[RPBE] (112) Pd5InAs surface in #123: adsorption energy of whole H2S in RPBE = -0.36 eV